formula, system, theory, remark, vertical (-2 → -3) level relative to the valence band maximum of 4H-SiC [eV], relaxation energy after the vertical transition from charge -2 to -3 [eV], vertical (-3 → -2) level relative to the valence band maximum of 4H-SiC [eV], relaxation energy after the vertical transition from charge -3 to -2 [eV], ΔQ between the relaxed geometries of charge states -2 and -3 [amu^½ Å]
a Si vacancy near the interface of SiO2 on 4H-SiC(11-20), "6.8 Å into the 4H-SiC from interface 1, at a site bonded to 4 C", HSE06, one site in one model; this method missed its lab check, 3.21, 0.35, 2.50, 0.36, 0.9